Computed values

r2SCAN predicts that rhombohedral Zn₇Ga₆ (R3̄m) has a permittivity at 633 nm (ε1) of -49 and a permittivity at 633 nm (ε2) of 23.

r2SCAN+rVV10 gives CsAgPSe3 (P21/c) a bulk over shear modulus of 2.50, a longitudinal sound speed of 2.50 km/s, a transverse sound speed of 1.28 km/s, a mean sound speed of 1.43 km/s, a Debye temperature of 138 K and a minimum lattice thermal conductivity of 0.29 W/(m K).

r2SCAN+rVV10 predicts that triclinic C₁₀H₈N₂O₆V₂Zn (P1̄) has a shear modulus of 12.0 GPa, a Young's modulus of 30.8 GPa, a Poisson ratio of 0.28, a density of 2.29 g/cm³, a hydrostatic bulk modulus of 21.9 GPa and a universal anisotropy index of 2.5.

r2SCAN predicts that Ni3Pt4Ga (I4/mmm) has a states at Fermi level with spin-orbit coupling of 0.79 per eV per atom.